orthorhombic SnZrHfSiO8 (Pmmm) (shear strain of +6.75% between the [010] and [100] directions) was studied in GGA-PBEsol, where its E(ε) − E(0) equals 22.24 meV per atom and its shear stress τ equals 9.243 GPa.